crystal, case, method, remark, result
bare (110) face of tungsten, "reaction HfCl4 → HfCl3* + Cl* at a full inhibitor layer of (dimethylamino)dimethyl(3,3,3-trifluoropropyl)silane (bound by SiMe2(C2H4CF3)(NMe2) → SiC6H13NF3* + CH3*; 1.3 per nm²), less one molecule per cell,, surface cell area 1.48 nm²", r²SCAN+rVV10, -, Hf–Cl distance between the reacting atoms in the transition state 3.23 Å; Cl–W distance between the reacting atoms in the transition state 2.67 Å
bare (111) face of copper, "reaction HfCl4 → HfCl3* + Cl* at a full inhibitor layer of thiophene (bound by thiophene → C4H3S* + ½ H2; 4.7 per nm²), surface cell area 1.48 nm²", r²SCAN+rVV10, "the inhibitors move aside, over an unknown barrier", Hf–Cl distance between the reacting atoms in the transition state 3.69 Å; Cl–Cu distance between the reacting atoms in the transition state 2.22 Å